Computed values

PBE gives LaNbO4 (lanthanum niobium oxide) (P-4m2, tetragonal) a heat of formation of -2.8 eV/atom.

rev-vdW-DF2 gives ordered GeSe0.375Te0.625 (Cm, monoclinic) (remark: doubtful: it includes the strain energy of another functional's geometry) a heat of formation of -0.2 eV/atom.

PBE+D3(BJ) gives TaAsF (P3m1) a heat of formation of -1.0 eV/atom.

r2SCAN+rVV10 predicts that GaGeSbTe4 (I-4m2, tetragonal) (remark: doubtful: it includes the strain energy of another functional's geometry) has a heat of formation of 0.0 eV/atom.